| crystal | symmetry | method | result |
|---|---|---|---|
| LaIrO4 | No. 14 | DFT (r2SCAN) | elongation of the equilibrium shape 1.23; flatness of the equilibrium shape 1.18; share of the equilibrium shape on its main form of face 27 %; mean surface energy of the equilibrium shape 0.95 J/m²; formation energy of a 5 nm particle -1.952 eV per atom; sphericity of the equilibrium shape 0.91 |
| Hg2CdSe3 | No. 9 | r2SCAN+rVV10 | elongation of the equilibrium shape 1.01; flatness of the equilibrium shape 1.02; share of the equilibrium shape on its main form of face 32 %; mean surface energy of the equilibrium shape 0.36 J/m²; formation energy of a 5 nm particle -0.305 eV per atom; sphericity of the equilibrium shape 0.91 |
| Hf5PbSnB8 | No. 187 | DFT (r2SCAN) | elongation of the equilibrium shape 1; flatness of the equilibrium shape 8.69; share of the equilibrium shape on its main form of face 83 %; mean surface energy of the equilibrium shape 0.72 J/m²; sphericity of the equilibrium shape 0.47 |
| ordered HgTe0.8Se0.2 | No. 160 | r2SCAN+rVV10 | elongation of the equilibrium shape 1.04; flatness of the equilibrium shape 1; share of the equilibrium shape on its main form of face 51 %; mean surface energy of the equilibrium shape 0.26 J/m²; formation energy of a 5 nm particle -0.094 eV per atom; sphericity of the equilibrium shape 0.90 |
| orthorhombic yttrium tungstate | - | DFT (r2SCAN) | elongation of the equilibrium shape 1.07; flatness of the equilibrium shape 1.35; share of the equilibrium shape on its main form of face 33 %; mean surface energy of the equilibrium shape 0.55 J/m²; formation energy of a 5 nm particle -2.751 eV per atom; sphericity of the equilibrium shape 0.88 |
| Sc5GeTe4 | No. 87 | r2SCAN+rVV10 | elongation of the equilibrium shape 1; flatness of the equilibrium shape 1.03; share of the equilibrium shape on its main form of face 44 %; mean surface energy of the equilibrium shape 0.64 J/m²; formation energy of a 5 nm particle -1.152 eV per atom; sphericity of the equilibrium shape 0.85 |
| Sc2ZrN2 | Immm | DFT (r2SCAN) | elongation of the equilibrium shape 1.07; flatness of the equilibrium shape 1.04; share of the equilibrium shape on its main form of face 62 %; mean surface energy of the equilibrium shape 1.51 J/m²; formation energy of a 5 nm particle -1.492 eV per atom; sphericity of the equilibrium shape 0.84 |
| pentaniobium trisilicide | No. 140 | DFT (r2SCAN) | elongation of the equilibrium shape 1; flatness of the equilibrium shape 1.13; share of the equilibrium shape on its main form of face 34 %; mean surface energy of the equilibrium shape 2.41 J/m²; formation energy of a 5 nm particle -0.397 eV per atom; sphericity of the equilibrium shape 0.97 |